crystal & system & theory & remark & ΔE_rxn (to separated products) [eV] \\
\hline
otherwise clean GaP(110) & reaction H* + H* → H2(g) (recombinative desorption) at two top atoms that face each other across a trough (Ga-H and P-H), computational cell spanning 1.25 nm^2 & HSE06-D3(BJ)//r2SCAN+rVV10 & not checked against measurements & 0.14 \\